Calculations on In2O3 (Cmc21) (-1.5% biaxial strain in the (001) plane) with HSE06 hybrid DFT yield a mean electron effective mass of 0.31 m_e. When unstrained In2O3 (Ia-3) is measured, the electron mass is 0.3 m_e (crystalline).
Calculations on 1T-TaTe2 (P-3m1) with PET-MAD-S 1.6 (machine-learned potential) (remark: doubtful: it includes the strain energy of another functional's geometry) yield a formation energy of -0.40 eV/atom.
Calculations on PbZn4Se5 (I4/mmm) with DFT-LDA yield a density of states within about 0.2 eV of the Fermi level of 0.190 states/eV per atom.
With optB88-vdW, we obtain for V5Te2 (I4/mmm) a density of states within about 0.2 eV of the Fermi level of 1.008 states/eV per atom.